Calculated properties

Formula & Space group & Case & Functional & Remark & Result \\
\hline
bixbyite In2O3 & Ia-3 & neutral In vacancy (site 1 of 2), 40-atom cell, In-rich & r²SCAN & - & energy of formation 9.97 eV \\
B2 Ta1 Ti1 & R-3m, rhombohedral & (10-10) surface plane, 3.7 Å thick & GGA-PBE & - & surface energy per unit area 2.93 J m⁻² \\
Si6 V1 W2 & Immm, orthorhombic & (001) surface plane, 4.8 Å thick & GGA-PBEsol & - & WF 4.96 eV \\
Al1 As2 Ga3 P2 & Cm, monoclinic & (010) surface plane, 6.0 Å thick & HSE06@PBE & - & theoretical lowest direct band-gap energy E$_{dir}$ 1.213 eV \\
NbW3 & Fm-3m & - & GGA-PBE & - & near-Fermi-level density of states (DOS, window half-width ≈ 0.4 eV) 0.413 states/eV per atom; polycrystalline shear modulus in the Voigt-Reuss-Hill approximation 120.0 GPa; Hill-averaged Young's modulus 313.6 GPa; ω$_{max}$(Γ) of the simulation cell 239.9 cm⁻¹; ΔE$_{mix}$ vs. Im-3m Nb and Im-3m W -70.37 meV/atom; ν$_{VRH}$ 0.307 \\
Rb5Sr2Bi3 & I4/mmm & (100) surface, 5.9 Å film & PET-OMAD-S (machine-learned potential) & - & surface energy per unit area 0.21 J m⁻² \\
Bi2 Sb4 Se2 Te7 & Cm, monoclinic & two-dimensional structure, 1L & PBE+D3 & doubtful & CBM depth below vacuum 4.37 eV \\
Ag2 Ba1 S2 & P-3m1, trigonal & - & r²SCAN+D4 & doubtful: it includes the strain energy of another functional's geometry & formation energy -1.05 eV per atom \\